Computed values

Crystal & Symmetry & Case & Method & Remark & ΔEb for electron capture, q = +1 (classical, from potential energy curves along the configuration coordinate) [eV] & Nonradiative electron capture barrier in the Marcus approximation, charge state +1 before capture [eV] \\
\hline
Si-I & - & indium–tellurium complex (InSi–TeSi), total spin moment of 0 μB in the +1 charge state and 1 μB in the 0 charge state & r²SCAN & depends on the cell's size; such barriers missed their lab check, and real ones can be far lower & 0.02 & 0.01 \\
rutile TiO2 & P42/mnm & Fe on Ti's site, net spin 3 μB at charge +1 and 4 μB at charge 0 & HISS & one charge is never the lowest (negative U); the spin is unsure; depends on the cell's size; from an extrapolated curve; such barriers missed their lab check, and real ones can be far lower & 1.18 & 1.24 \\